Simulation summary

According to r2SCAN meta-GGA, Y2Tc2C3 (C2/m) has a r2SCAN Fermi-surface spread of the superconducting gap Δk, including any spin-orbit correction of 64 %, a London magnetic penetration depth of the defect-free crystal (r2SCAN plus any SOC correction) of 80 nm, a clean-limit coherence length (r2SCAN, with any SOC correction) of 294 nm, a λ⟨ω²⟩ (r2SCAN, with any SOC correction) of 729 meV² and an ω_log (r2SCAN, with any SOC correction) of 24.6 meV. At the r2SCAN meta-GGA level, LiNiBe₄ (F4̄3m, No. 216) shows a r2SCAN Fermi-surface spread of the superconducting gap Δk, including any spin-orbit correction of 23 %, a London magnetic penetration depth of the defect-free crystal (r2SCAN plus any SOC correction) of 44 nm, a clean-limit coherence length (r2SCAN, with any SOC correction) of 140 nm, a λ⟨ω²⟩ (r2SCAN, with any SOC correction) of 1370 meV² and an ω_log (r2SCAN, with any SOC correction) of 41.0 meV. According to r2SCAN meta-GGA, Mo₄N₃ (Imm2, No. 44) has a r2SCAN Fermi-surface spread of the superconducting gap Δk, including any spin-orbit correction of 46 %, a London magnetic penetration depth of the defect-free crystal (r2SCAN plus any SOC correction) of 63 nm, a clean-limit coherence length (r2SCAN, with any SOC correction) of 29 nm, a λ⟨ω²⟩ (r2SCAN, with any SOC correction) of 1008 meV² and an ω_log (r2SCAN, with any SOC correction) of 26.4 meV. According to r2SCAN meta-GGA, Ti₃ON (R3c, No. 161) has a r2SCAN Fermi-surface spread of the superconducting gap Δk, including any spin-orbit correction of 15 %, a London magnetic penetration depth of the defect-free crystal (r2SCAN plus any SOC correction) of 82 nm, a clean-limit coherence length (r2SCAN, with any SOC correction) of 28 nm, a λ⟨ω²⟩ (r2SCAN, with any SOC correction) of 957 meV² and a logarithmic average phonon frequency ω_log of 31.6 meV.